First-principles data

We ran r²SCAN+rVV10 on GeTe (R-3m) and found that its minimum optical phonon frequency ω_min at the Γ point (imaginary modes negative) is 52.26 cm^-1. We ran r²SCAN on Hg2Cd3S4Se (R3m) (+2% biaxial strain in the (0001) plane) and found that its minimum optical phonon frequency ω_min at the Γ point (imaginary modes negative) is 20.17 cm^-1. We ran HSE12 on the rubidium zinc fluoride Rb2ZnF4 (I4/mmm) (on the lattice of Rb2CdF4) and found that its minimum optical phonon frequency ω_min at the Γ point (imaginary modes negative) is -52.33 cm^-1. When D022 VPt3 is calculated with GGA-PBEsol, the minimum optical phonon frequency ω_min at the Γ point (imaginary modes negative) is 116.3 cm^-1. We ran MACE-MPA-0 (machine-learned potential) on the Co-Ni compound CoNi3 (R-3m) (+0.8% biaxial strain in the (0001) plane) and found that its minimum optical phonon frequency ω_min at the Γ point (imaginary modes negative) is 106.5 cm^-1. We ran GGA-PBEsol on the barium aluminum oxide BaAl2O4 (P6_322) and found that its minimum optical phonon frequency ω_min at the Γ point (imaginary modes negative) is 32.59 cm^-1. We ran GGA-PBEsol on Be3CdSeTe3 (R3m) (on the lattice of Be3ZnSeTe3) and found that its minimum optical phonon frequency ω_min at the Γ point (imaginary modes negative) is 26.91 cm^-1. We ran MACE-MPA-0 (machine-learned potential) on Hf5S (C2/m) and found that its minimum optical phonon frequency ω_min at the Γ point (imaginary modes negative) is -51.04 cm^-1. When Heusler TiFe2Sn (Fm-3m) (+3.6% shear strain between [001] and [110]) is calculated with r²SCAN, the minimum optical phonon frequency ω_min at the Γ point (imaginary modes negative) is 232.0 cm^-1. When BaCdOSe (P6_3mc) is calculated with SevenNet-0 (machine-learned potential), the minimum optical phonon frequency ω_min at the Γ point (imaginary modes negative) is 35.35 cm^-1. When Mg4SeTe3 (I-42m) (-1.6% biaxial strain in the (001) plane) is calculated with r²SCAN, the minimum optical phonon frequency ω_min at the Γ point (imaginary modes negative) is 60.72 cm^-1, the direction-averaged optical dielectric constant is 4.837, the polarization-averaged long-wavelength refractive index is 2.199 and the refractive index difference ne − no is 0.014. When CaFe2Si2N (I4/mmm) is calculated with GGA-PBEsol, the minimum optical phonon frequency ω_min at the Γ point (imaginary modes negative) is 122.7 cm^-1.